DFT results

## Pd3AuBi2Sb6 (No. 148), P dopant on a Bi site, 1 in 8
PET-OMat-S (machine-learned potential) results
substitution energy: -0.07 eV

## SrPd4Al8 (No. 12), Pt dopant on a Pd site, 1 in 8
GGA-PBEsol results
substitution energy: -0.40 eV

## Na4HF3 (No. 221), Ca dopant on a Na site (next to 4 F and 2 H), 1 in 16
SevenNet-l3i5 (machine-learned potential) results
substitution energy: -1.04 eV

## L10 VRh, Mo dopant on a vanadium site, 1 in 16
r²SCAN results
substitution energy: 0.46 eV